| compound | space group | case | method | computed smallest direct gap [eV] |
|---|---|---|---|---|
| Lu3La3Ga2O10 | Fmm2 | - | HSE06 hybrid DFT | 1.569 |
| ordered Ge0.375Si0.625 | P3m1, #156 | ε_biax = -1.5% in the (0001) plane | HSE06 hybrid DFT | 1.538 |